Computed values

reduced-density amorphous InGaZnO4 (ρ = 5.53 g cm⁻³), Zn atom (bonded to 4 O; 3.88 Å from the defect) at interstitial H (charge -1; as H on metal; nearest metals Zn at 1.6 Å, Zn at 1.7 Å, In at 2.3 Å, Ga at 3.3 Å and Zn at 3.5 Å) | DFT-r2SCAN (remark: such values missed their lab check; a learned potential made the glass; usually not the lowest form at this charge; the sign means little, as η is near 1) | QCC C_Q for Zn-67 18.1 MHz | asymmetry parameter of the nuclear quadrupole interaction 0.91